Calculated properties

[HSE06 on r²SCAN geometries] amorphous In-Zn oxide (In:Zn = 1:5), Zn atom (bonded to 4 O; 2.59 Å from the defect) at interstitial H (charge -1; as a hydroxyl; nearest metals Zn at 2.5 Å, Zn at 2.6 Å, Zn at 2.6 Å, Zn at 2.7 Å and In at 2.7 Å) (remark: such values missed their lab check; a learned potential made the glass; it may ionize in a larger cell; metals trap two of the electrons, and in HSE06 such forms are almost never as stable as charge +1; includes a lasting rearrangement of the glass): zinc-67 quadrupolar coupling C_Q = 20.5 MHz
[DFT-r2SCAN] non-crystalline Ga-Zn oxide of metal composition Ga:Zn = 2:1, Zn atom (with a share of the trapped electrons; neighbours O at 1.95, 1.96 and 2.04 Å; nearest metal Ga at 2.33 Å; 3.9 Å from the defect) at interstitial H (charge -1; as a hydroxyl; nearest metals Zn at 2.3 Å, Ga at 2.4 Å, Zn at 2.9 Å, Ga at 2.9 Å and Ga at 3.1 Å) (remark: such values missed their lab check; a learned potential made the glass; metals trap two of the electrons; includes a lasting rearrangement of the glass): zinc-67 quadrupolar coupling C_Q = 20.5 MHz, EFG tensor asymmetry = 0.21
[DFT-r2SCAN] a-In–Ga–Zn–O with cation ratio In:Ga:Zn = 2:1:3, Zn atom (bonded to 4 O; 3.81 Å from the defect) at an O vacancy holding one H (charge -1; as H on metal; the missing O was bonded to 1 In and 2 Zn; nearest metals Zn at 1.2 Å, In at 1.8 Å, Zn at 2.0 Å, Zn at 3.2 Å and Zn at 3.3 Å) (remark: such values missed their lab check; a learned potential made the glass; it may ionize in a larger cell; metals trap two of the electrons, and in HSE06 such forms are almost never as stable as charge +1): zinc-67 quadrupolar coupling C_Q = 24.4 MHz, EFG tensor asymmetry = 0.54
[HSE06 on r²SCAN geometries] a-In–Ga–Zn–O with cation ratio In:Ga:Zn = 2:1:2, Zn atom (bonded to 4 O; 2.56 Å from the defect) at interstitial H (charge +1; as a hydroxyl; nearest metals Zn at 2.5 Å, Zn at 2.6 Å, In at 2.8 Å, In at 2.8 Å and In at 3.2 Å) (remark: such values missed their lab check; a learned potential made the glass; includes a lasting rearrangement of the glass): zinc-67 quadrupolar coupling C_Q = 27.8 MHz
[LAK on r²SCAN geometries] non-crystalline Ga-Zn oxide of metal composition Ga:Zn = 5:1, Zn atom (bonded to 4 O; 3.94 Å from the defect) at interstitial H (charge -1; as a hydroxyl; nearest metals Ga at 2.4 Å, Ga at 2.5 Å, Ga at 2.9 Å, Ga at 3.0 Å and Ga at 3.2 Å) (remark: such values missed their lab check; a learned potential made the glass; metals trap two of the electrons; includes a lasting rearrangement of the glass): zinc-67 quadrupolar coupling C_Q = -26.2 MHz
[DFT-r2SCAN] non-crystalline Ga-Zn oxide of metal composition Ga:Zn = 1:2, Zn atom (bonded to 4 O; 3.47 Å from the defect) at an O vacancy holding one H (charge +1; as H on metal; the missing O was bonded to 1 Ga and 3 Zn; nearest metals Ga at 1.8 Å, Zn at 2.0 Å, Zn at 2.3 Å, Zn at 3.1 Å and Ga at 3.4 Å) (remark: such values missed their lab check; a learned potential made the glass; includes a lasting rearrangement of the glass): zinc-67 quadrupolar coupling C_Q = 25.0 MHz, EFG tensor asymmetry = 0.84
[HSE06 on r²SCAN geometries] amorphous InGaZnO4 of low density (5.24 g/cm³), Zn atom (bonded to 4 O; 3.35 Å from the defect) at an O vacancy (charge +2; the missing O was bonded to 1 In, 1 Ga and 1 Zn; nearest metals Ga at 2.4 Å, In at 2.5 Å, Zn at 2.6 Å, Ga at 2.8 Å and Zn at 3.3 Å) (remark: such values missed their lab check; a learned potential made the glass; the sign means little, as η is near 1): zinc-67 quadrupolar coupling C_Q = -31.0 MHz
[LAK on r²SCAN geometries] non-crystalline In-Zn oxide of metal composition In:Zn = 1:2, Zn atom (bonded to 4 O; 2.11 Å from the defect) at an O vacancy (charge 0; the missing O was bonded to 2 In and 2 Zn; nearest metals Zn at 2.1 Å, Zn at 2.2 Å, In at 2.3 Å, In at 2.6 Å and Zn at 3.3 Å) (remark: such values missed their lab check; a learned potential made the glass; the sign means little, as η is near 1): zinc-67 quadrupolar coupling C_Q = -24.1 MHz
[HSE06 on r²SCAN geometries] a-In–Ga–Zn–O with cation ratio In:Ga:Zn = 1:3:2, Zn atom (neighbours O at 1.93, 1.97, 2.04 and 2.16 Å; nearest metal Zn at 2.68 Å; 3.68 Å from the defect) at interstitial H (charge +1; as a hydroxyl; nearest metals Ga at 2.4 Å, In at 2.6 Å, Ga at 2.7 Å, Zn at 2.9 Å and Ga at 3.2 Å) (remark: such values missed their lab check; a learned potential made the glass; the sign means little, as η is near 1): zinc-67 quadrupolar coupling C_Q = 22.2 MHz, EFG tensor asymmetry = 0.98
[DFT-r2SCAN] a-In–Ga–Zn–O with cation ratio In:Ga:Zn = 1:1:2, Zn atom (with a share of the trapped electrons; neighbours O at 1.98, 2.00 and 2.22 Å; nearest metal In at 2.67 Å; 1.42 Å from the defect) at an O vacancy with one H 3.7 Å away (charge -1; as H on metal; the missing O was bonded to 2 Ga and 1 Zn; the metals nearest to the vacant site are Zn at 1.4 Å, In at 1.9 Å, Zn at 2.3 Å, Ga at 3.0 Å and Zn at 3.3 Å) (remark: such values missed their lab check; a learned potential made the glass; metals trap two of the electrons, and in HSE06 such forms are almost never as stable as charge +1): zinc-67 quadrupolar coupling C_Q = 16.2 MHz, EFG tensor asymmetry = 0.59
[DFT-r2SCAN] a-In–Ga–Zn–O with cation ratio In:Ga:Zn = 1:2:1, Zn atom (bonded to 5 O at 2.02 to 2.20 Å), defect-free, quenched sample 6 (remark: such values missed their lab check; a learned potential made the glass; the sign means little, as η is near 1): zinc-67 quadrupolar coupling C_Q = 8.4 MHz, EFG tensor asymmetry = 0.92
[DFT-r2SCAN] a-In–Ga–Zn–O with cation ratio In:Ga:Zn = 3:1:1, Zn atom (bonded to 5 O; 2.91 Å from the defect) at interstitial H (charge +1; as a hydroxyl; nearest metals In at 2.5 Å, Ga at 2.6 Å, Zn at 2.6 Å, In at 2.6 Å and In at 2.7 Å) (remark: such values missed their lab check; a learned potential made the glass; the sign means little, as η is near 1): zinc-67 quadrupolar coupling C_Q = 10.1 MHz, EFG tensor asymmetry = 0.99
[DFT-r2SCAN] a-In–Ga–Zn–O with cation ratio In:Ga:Zn = 5:1:6, Zn atom (bonded to 4 O at 1.89 to 2.04 Å), defect-free, quenched sample 7 (remark: such values missed their lab check; a learned potential made the glass): zinc-67 quadrupolar coupling C_Q = 20.6 MHz, EFG tensor asymmetry = 0.72
[LAK on r²SCAN geometries] non-crystalline Ga-Zn oxide of metal composition Ga:Zn = 1:5, Zn atom (bonded to 5 O; 3.53 Å from the defect) at an O vacancy (charge 0; the missing O was bonded to 4 Zn; nearest metals Zn at 1.5 Å, Zn at 1.8 Å, Zn at 1.9 Å, Zn at 2.5 Å and Zn at 3.3 Å) (remark: such values missed their lab check; a learned potential made the glass; the sign means little, as η is near 1): zinc-67 quadrupolar coupling C_Q = 7.9 MHz
[HSE06 on r²SCAN geometries] non-crystalline In-Zn oxide of metal composition In:Zn = 2:1, Zn atom (bonded to 4 O; 3.87 Å from the defect) at an O vacancy holding two H (charge 0; as two H on metals; the missing O was bonded to 4 In; nearest metals In at 2.1 Å, In at 2.3 Å, In at 2.4 Å, In at 2.8 Å and Zn at 3.7 Å) (remark: such values missed their lab check; a learned potential made the glass): zinc-67 quadrupolar coupling C_Q = 15.6 MHz
[HSE06 on r²SCAN geometries] non-crystalline In-Zn oxide of metal composition In:Zn = 1:3, Zn atom (bonded to 4 O at 1.96 to 2.08 Å) (the lower in coupling of 2 such), defect-free, quenched sample 5 (remark: such values missed their lab check; a learned potential made the glass): zinc-67 quadrupolar coupling C_Q = 18.4 MHz